C15 HfW2 (space group Fd-3m), ion: W, by: vacancy by the learned potential PET-MAD (on structures that it relaxed and DFT didn't) -> tungsten vacancy migration energy E_m (machine-learning interatomic potential) 1.32 eV, W vacancy migration barrier for 3D diffusion (machine-learning potential) 1.32 eV